Calculated properties

At the GGA-PBEsol level, a-Ru₄₈Si₁₂N₄₀ (amorphized by a melt-quench cycle) (remark: some light atoms bonded to each other; not fully relaxed; a learned potential made the glass) shows a characteristic distance from Si to its nearest Si neighbour of 3.00 Å, a typical interatomic distance from silicon to the closest nitrogen of 1.75 Å, a typical interatomic distance from silicon to the closest ruthenium of 2.39 Å, a characteristic distance from N to its nearest N neighbour of 2.66 Å, a typical interatomic distance from nitrogen to the closest ruthenium of 1.95 Å and a characteristic distance from Ru to its nearest Ru neighbour of 2.61 Å.